Calculated properties

Within r2SCAN+rVV10, the reaction Ge-S + H2 → Ge-H + H-S of one molecule with one Ge-S bond in amorphous-phase GeS2 (one bond chosen for a low-lying TS, d(Ge–S) = 2.33 Å, ∠Ge–S–Ge = 76° and 81° from this bond, 4 S on the attacked Ge, 3 Ge on the leaving S) (remark: barely checked against measurements; a learned potential made the glass; probably about 0.2 eV too low, to judge by coupled cluster on molecules; a higher saddle may lie on the way) is found to have a transition-state energy (relative to the free gas and the empty glass) of 0.58 eV and an activation barrier (from the molecule's lowest state beside the bond) of 0.62 eV.

The Be-H pair (Be_Ga–H_i) in beta-Ga2O3 in No. 12 (lowest-energy configuration for each charge state) was studied in DD-r2SCAN (remark: not checked against measurements), where its relaxation volume (charge +1, Fermi level at the valence band top) equals -3.7 Å³ and its relaxation volume (charge +1, Fermi level at the conduction band bottom) equals 3.5 Å³.

Within r2SCAN+rVV10, a C atom (bonded to 3 H and C) of intact adsorbed RuCpEt(CO)2 on surface-hydroxylated m-ZrO2(-111) (4.5 OH_br/nm²) (θ = 0.75 nm⁻²) is found to have a shortest bond length C-H of 1.09 Å, a longest bond length C-H of 1.10 Å, a bond length C-C of 1.52 Å and a height above the adsorbate-free surface's top heavy atom of 3.4 Å.

dissociation of adsorbed SiCl4 into SiCl3* and Cl* on Si-terminated NbSi2(10-12) bearing 6.5 CH3 per nm² (simulation cell of 1.53 nm² in the surface plane) was studied in rev-vdW-DF2 (remark: this method missed its lab check on clean surfaces' barriers; the surface itself rearranges; the barrier may be too high, as the path starts above the reactants' lowest state; may include a further rebuilding of the surface; the barrier may be too low, as DFT didn't follow the whole path), where its activation barrier from the adsorbed reactant equals 1.44 eV.

Within r2SCAN+rVV10, a GaS multilayer of 4 layers with stacking sequence AbbA, BccB, CbbC, BccB (anion positions in capital letters, lowest atomic plane first) is found to have a spacing between the facing atomic planes of layers 1 and 2 (from the bottom) of 3.183 Å, a spacing between the facing atomic planes of layers 2 and 3 (from the bottom) of 3.201 Å and a spacing between the facing atomic planes of layers 3 and 4 (from the bottom) of 3.207 Å.

Within HSE06, aluminum substituting for silicon with added hydrogen close to the interface between SiO2 and Si(001) (located in Si, interface 1 at a distance of 3.6 Å) (remark: one site in one model; not checked against measurements) is found to have a binding energy (positive if bound) relative to a free H atom (charge 0 before and after) of 2.51 eV, a binding energy (positive if bound) relative to a free H atom (Fermi level at the VBM of Si) of 2.51 eV, a binding energy (positive if bound) relative to a free H atom (Fermi level at mid-gap of Si) of 2.07 eV and a binding energy (positive if bound) relative to a free H atom (Fermi level at the CBM of Si) of 1.50 eV.

Within r2SCAN, the B-Li pair (B_Mg–Li_Mg) in cubic MgO in No. 225 (charge state 0) is found to have a Bader charge of Mg (one atom 4.5 Å from the defect's centre) of 1.67 e.

The In-Li pair (In_Ga–Li_Ga) in wurtzite GaN (charge 0, spin 1, about C1 symmetry, nucleus: Ga with 4 N at 1.91 to 1.96 Å, 1.96 Å from the atom with the most spin) was studied in HSE06, where its quadrupole coupling eQVzz/h of ⁶⁹Ga equals 17.1 MHz, its field-gradient asymmetry η equals 0.33, its net spin on the atom (in its Voronoi cell) equals -0.005 electrons, its net s spin on the atom (in its PAW sphere) equals -0.005 electrons, its net p spin on the atom (in its PAW sphere) equals -0.011 electrons and its net d spin on the atom (in its PAW sphere) equals 0.010 electrons.

Within HISS + one-dimensional multiphonon theory with HSE06 coupling, Zr at a substitutional site in diamond (C) (total spin moment of 1 μB in the +1 charge state and 0 μB in the 0 charge state) (remark: from an extrapolated curve; such values missed their lab check badly, and real capture can be far faster) is found to have a direct multiphonon capture cross-section at 300 K (hole capture at charge 0) of 3.8e-16 cm².

Within HSE06 on r2SCAN geometries, Zn2SnO4 (P4122) doped with 3.1×10^21 cm^-3 In on Zn sites (12.5% substitution) (neutral dopant in a periodic supercell, site coordinated by 4 O, undoped r2SCAN lattice parameters, site symmetry 2, without SOC) (remark: this method missed its lab check; another form is close in energy, and other methods may prefer it) is found to have a computed change in the band gap (undoped host with as many electrons in jellium) of -0.291 eV, a rise of the absorption edge (undoped host with as many electrons in jellium) of 1.766 eV, an optical effective mass (undoped host with as many electrons in jellium) of 0.539 m_e and a unscreened plasma energy (undoped host with as many electrons in jellium) of 2.81 eV.

The reaction Si-O + H2 → Si-H + H-O of one molecule with one Si-O bond in amorphous SiO2 of ordinary density, built by bond switching (lowest found in a search over such bonds) was studied in r2SCAN on r2SCAN+rVV10 geometries (remark: barely checked against measurements; the glass is a bond-switching model; probably about 0.2 eV too low, to judge by coupled cluster on molecules; the attacked bond doesn't fully break), where its transition-state energy (relative to the free gas and the empty glass) equals 1.95 eV.

Within r2SCAN, an O atom (bonded to 3 Ga; 2.48 Å from the defect) at an O vacancy (charge +2; the missing O was bonded to 2 Ga and 1 Zn; nearest metals Ga at 2.3 Å, Zn at 2.3 Å, Ga at 2.4 Å, Ga at 3.1 Å and Ga at 3.4 Å) in amorphous Ga-Zn oxide (Ga:Zn = 2:1) (remark: such values missed their lab check; a learned potential made the glass) is found to have a quadrupole coupling C_Q of ¹⁷O of 5.44 MHz and a field-gradient asymmetry η of 0.29.

Within r2SCAN+rVV10, a Si monomer on Al(100) is found to have a distance to the nearest Al atom (at its lowest site) of 2.56 Å, a height above the clean surface's outermost atom (at its lowest site) of 1.60 Å and a magnitude of its Hirshfeld spin moment (at its lowest site) of 0.00 μB.

Within r2SCAN on r2SCAN+rVV10 geometries, the reaction Zn-O + NH3 → Zn-NH2 + H-O of one molecule with one Zn-O bond in amorphous-phase InGaZnO4 (at one 1.95 Å bond picked for a low transition state and for a low product, with the attacked Zn bonded to 4 O, and the leaving O to 2 Zn, 1 Ga and 1 In at angles of 90°, 104° and 157° to the bond) (remark: the same calculation in r2SCAN+rVV10 missed its lab check on reaction energies; a learned potential made the glass; other bonds change too; the search is unsure in glasses with a metal; the attacked bond doesn't fully break) is found to have a reaction energy (from the free gas and the empty glass, negative if favourable) of -0.07 eV.

Cl_N at the (11-21) twin boundary of WC-type TaN (one impurity atom per 0.66 nm²) was studied in PBEsol (remark: not checked against measurements), where its Rice-Wang change in the work of separation per solute atom (negative if embrittling) (solute at its most stable site on either fracture surface) equals -4.77 eV.

HfH(NH2)F(ads) → HfH(NH2)(ads) + F(ads) on HfN(100) with mixed Hf/N termination was studied in rev-vdW-DF2 (remark: this method puts whole depositions too far uphill), where its reaction energy (each species adsorbed separately) equals 0.34 eV.

a single chromium adatom on the clean (001) face of tetragonal W2N isostructural with β-Mo2N was studied in rev-vdW-DF2 (remark: the same calculation in r2SCAN+rVV10 missed its lab check on barriers; the adatom is metastable, as it's lower once it enters or rearranges the surface; it may sink or react before it hops; the surface is metastable, as it has a lower form), where its hopping diffusion barrier in the easiest direction equals 0.638 eV.

Within HSE06 ΔSCF on r2SCAN+rVV10 geometries, a surface Hf atom (bonded to 6 O, and to N of the adsorbate; 3.1 Å below the adsorbate-free surface's top heavy atom) beside the adsorbed product of the step O-H* + O-Hf(NMe2)3* → (O)2Hf(NMe2)2* + HNMe2 (earlier: Hf(NMe2)4 binds at O-H and loses NMe2 as HNMe2) on OH-terminated amorphous HfO2 (6.7 OH nm⁻²) (θ = 0.84 nm⁻²) (remark: its lab check passed, but had no case like this; one small patch, and a learned potential made the glass; the product may have lower forms; less sure for a transition metal in a compound) is found to have a core-level Hf 4f7/2 binding-energy shift (relative to the substrate's own line) of 0.15 eV.

Within PBEsol ΔSCF on r2SCAN geometries, the Ga-F pair (Ga_Si–F_i) in 4H-SiC (4H polytype, charge 0, on the Si site with 4 C at 1.89 to 1.90 Å, atom: C with 1 F at 1.47 Å and 3 Si at 1.87 to 1.88 Å, 1.5 Å from the defect) (remark: such values missed their lab check) is found to have a core-level C 1s binding-energy shift (relative to the same site in the perfect crystal) of 1.90 eV and a core-level C 1s binding-energy shift (relative to the mean over C's sites in the perfect crystal) of 1.87 eV.

Within LAK on r2SCAN geometries, an O atom (bonded to 2 In and 2 Zn; 3.42 Å from the defect) at an O vacancy (charge 0; the missing O was bonded to 1 In, 1 Ga and 1 Zn; nearest metals Ga at 1.4 Å, Zn at 1.6 Å, In at 2.1 Å, Zn at 3.3 Å and Zn at 3.4 Å) in amorphous In-Ga-Zn oxide (In:Ga:Zn = 5:1:3) (remark: such values missed their lab check; a learned potential made the glass) is found to have a quadrupole coupling C_Q of ¹⁷O of 3.70 MHz.

solid Ni(C14H14) (C14H14 has SMILES C(=CCc1cc[cH-]c1)Cc1cc[cH-]c1) (crystal of discrete molecules packed in P21/c, 8 f.u. in the primitive cell) was studied in rev-vdW-DF2, where its density equals 1.548 g/cm³ and its lattice constant along the unique axis equals 14.773 Å.

the elementary step CH3CH(CH3)OH* → CH3C(CH3)OH* + H* on F-covered Rh(111) with 9.9 preadsorbed F atoms per nm² (simulation cell of 1.01 nm² in the surface plane) was studied in harmonic transition-state theory on r2SCAN+rVV10//rev-vdW-DF2 (remark: the same calculation in rev-vdW-DF2 missed its lab check on clean surfaces' barriers; the barrier may be too high, as the path starts above the reactants' lowest state; only an estimate, as no saddle converged; the slab's lower magnetic state isn't used; may be too fast, as any rise to the separated fragments isn't counted), where its log10 of the forward rate constant in s⁻¹ (200 °C) equals 2.3, its log10 of the forward rate constant in s⁻¹ (300 °C) equals 4.2 and its log10 of the forward rate constant in s⁻¹ (400 °C) equals 5.5.

Interstitial Ir in zinc-blende GaAs (charge +2, spin 1/2, about Cs symmetry, nucleus: Ga with 1 Ir at 2.43 Å, 3 As at 2.66 to 2.74 Å and 3 Ga at 2.67 to 2.70 Å, part of the defect, 2.43 Å from the atom with the most spin) was studied in DD-PBE0 on HSE06 geometries (remark: the isotropic part lacks core polarization), where its isotropic ⁶⁹Ga hyperfine coupling a equals -35.7 MHz and its axial ⁶⁹Ga hyperfine coupling b (A∥ = a + 2b) equals 1.91 MHz.

Within r2SCAN, an O atom (bonded to 2 Ga and 1 Zn; 3.16 Å from the defect) at an O vacancy (charge +2; the missing O was bonded to 1 In, 2 Ga and 1 Zn; nearest metals Zn at 2.2 Å, Ga at 2.3 Å, Ga at 2.3 Å, In at 2.5 Å and Ga at 3.3 Å) in amorphous In-Ga-Zn oxide (In:Ga:Zn = 2:3:1) (remark: not checked against measurements; a learned potential made the glass; includes a lasting rearrangement of the glass; without the cell's charged background, about 0.2 eV higher per unit of positive charge; with the core hole its sign may differ) is found to have an initial-state O 1s binding-energy shift (relative to its element's mean in the defect-free film) of 0.03 eV and an initial-state O 1s binding-energy shift (relative to the same atom without the defect) of 0.11 eV.

Within r2SCAN+rVV10//rev-vdW-DF2, Al(CH2CHCH2)Cl2(ads) → Al(CH2CHCH2)Cl(ads) + Cl(ads) on Al-terminated Ni2Al3(10-11) (remark: the same calculation in rev-vdW-DF2 missed its lab check) is found to have an activation barrier from the adsorbed reactant of 0.09 eV and an energy of the transition state relative to the gas-phase reactant of -2.81 eV.

Within transition-state theory with Eckart tunneling on CCSD(T)//ωB97X-D3(BJ), the gas-phase abstraction Nb(CH3)3Cl2 + O → Nb(CH2)(CH3)2Cl2 + OH (remark: not checked against measurements; the pair may be trapped as a complex; its basis overbinds saddles with such heavy atoms, so the barrier is probably too low) is found to have a log10 of the rate constant in cm³ molecule⁻¹ s⁻¹ (100 °C, high-pressure limit) of -14.5, a log10 of the rate constant in cm³ molecule⁻¹ s⁻¹ (200 °C, high-pressure limit) of -13.8, a log10 of the rate constant in cm³ molecule⁻¹ s⁻¹ (300 °C, high-pressure limit) of -13.3 and a log10 of the rate constant in cm³ molecule⁻¹ s⁻¹ (400 °C, high-pressure limit) of -12.9.

Within PBEsol, a Pb monomer on Pd(100) is found to have a distance to the nearest Pd atom (at the easiest hop's saddle) of 2.59 Å, a height above the clean surface's outermost atom (at the easiest hop's saddle) of 2.13 Å, a Bader charge (at the easiest hop's saddle) of 0.61 e and a magnitude of its Hirshfeld spin moment (at the easiest hop's saddle) of 0.00 μB.

O at the P position in zinc-blende GaP in No. 216 (charge -1, Cs symmetry, local vibrational mode: the only one) was studied in r2SCAN, where its share of the mode's kinetic energy (on the defect's O) equals 0.90, its share of the mode's kinetic energy (on a Ga 1.93 Å from the defect's O, the higher in share of 2 such) equals 0.04, its share of the mode's kinetic energy (on a Ga 1.93 Å from the defect's O, the lower in share of 2 such) equals 0.04 and its angle of the motion from a ⟨110⟩ direction (for the defect's O) equals 0 degrees.

cubic PtAl2 in No. 225 (C1 (fluorite) structure, balanced biaxial tensile strain in (100), out-of-plane lattice spacing relaxed) was studied in r2SCAN (remark: past the first instability in r2SCAN), where its mean in-plane true stress (at 24% biaxial strain) equals 23.8 GPa, its mean in-plane true stress (at 26% biaxial strain) equals 23.7 GPa, its mean in-plane true stress (at 28% biaxial strain) equals 23.5 GPa and its mean in-plane true stress (at 30% biaxial strain) equals 23.1 GPa.

The etch reaction LiF(s) + H2O(g) → Li(OH)(g) + HF(g) of LiF in its bulk form in Fm-3m was studied in ωB97M-V//r2SCAN+rVV10 (remark: only r2SCAN+rVV10 has a lab check's verdict), where its overall reaction energy per atom removed equals 3.69 eV.

an intermediate of the gas-phase oxidative addition Ir(C2H4)(acac) + CH4 → IrH(C2H4)(acac)(CH3) (singlet, with both the old and the new bonds; acac: acetylacetonate) was studied in ωB97X-D3(BJ), where its entropy at 298 K and 1 bar relative to the separated reactants equals -136.8 J/(mol K) and its total Hirshfeld charge on the first reactant's atoms equals -0.11 e.

one Br atom on a free-standing h-BN sheet, one layer thick, with a Stone–Wales bond-rotation defect (defect relaxes to a structure with nonequivalent sides, one referred to as upper, at the TS for threading through) was studied in rev-vdW-DF2 on r2SCAN+rVV10 geometries (remark: bonds of the sheet break open; new bonds form within the sheet; the guest pulls one of the sheet's atoms from its place; the atom heals the defect), where its net spin moment equals 1 μB.